Computed values

orthorhombic zirconium monoboride (Pnma), at the lattice parameters of TiB
functional: PBEsol
DOS within ~0.2 eV of EF: 0.508 states/eV per atom
shear modulus (VRH average): 197.6 GPa
Young's modulus E in the Hill approximation: 503.8 GPa
Poisson's ratio (Hill): 0.275
longitudinal acoustic velocity (polycrystalline average): 8.838 km/s
polycrystalline transverse sound velocity: 4.924 km/s

trigonal VTaHf5C3 (P3m1), at a pressure of 3 GPa
functional: r²SCAN
DOS within ~0.2 eV of EF: 0.391 states/eV per atom
spin polarization near EF: 16.93 %
maximum local spin moment: 2.013 μ_B

rhombohedral Ga5InB2P8 (R3m), -1.6% axial strain in the [0001] direction
functional: PET-OMAD-S (machine-learned potential)
elastic strain energy: 2.534 meV per atom
tension-positive uniaxial stress: -2.761 GPa

MoRuIrO6 (P3m1), -1.2% biaxial strain in the (0001) plane
functional: PBEsol
lattice parameter a: 3.422 Å
c lattice constant: 8.366 Å
mass per unit volume: 9.500 g/cm^3
average distance from each atom to its closest neighbor: 2.075 Å
minimum first-shell distance around Mo: 2.095 Å
d_max from Mo to its first coordination shell: 2.151 Å

hexagonal BiAuEu (P6_3/mmc)
functional: HSE06
magnetization M: 2.33 μB per atom

rhombohedral C4Cl3CoO4Ge (R3)
functional: HSE06+D3
mass per unit volume: 2.194 g/cm^3
average distance from each atom to its closest neighbor: 1.501 Å
lattice parameter a: 10.06 Å
c lattice constant: 9.072 Å
mean bond length between the Ge site and its 4 nearest neighbours: 2.199 Å

BaAg2As2 (I4/mmm), at 2 GPa
functional: r²SCAN
DOS within ~0.2 eV of EF: 0.337 states/eV per atom

tetragonal niobium monoxide (P4/nmm)
functional: r²SCAN
lattice parameter a: 2.860 Å
c lattice constant: 5.688 Å
mass per unit volume: 7.773 g/cm^3
average distance from each atom to its closest neighbor: 2.171 Å
expt.: NbO (cubic, Pm-3m): density 7.3 g/cm³ (theoretical density)

rhombohedral Zn3Hg2S2Te3 (R3m), uniaxially strained by +3% along [1-100], zero transverse strain
functional: PBEsol
calculated band gap Eg: 0.00 eV

cubic BiAgRb2F6 (Fm-3m)
functional: DD-r²SCANH
calculated min. direct gap: 6.952 eV
median optical transition energy E_med: 14.50 eV

orthorhombic B4NP2As (Pmm2), at a pressure of 2 GPa
functional: r²SCAN+D3(BJ)
lattice parameter a: 3.077 Å
unit-cell parameter b: 6.715 Å
c lattice constant: 5.362 Å
mass per unit volume: 2.909 g/cm^3
average distance from each atom to its closest neighbor: 1.708 Å
minimum first-shell distance around P: 1.735 Å

tetragonal AlCu2BO4 (I-4)
functional: PBEsol
volume: 9.4 A^3/atom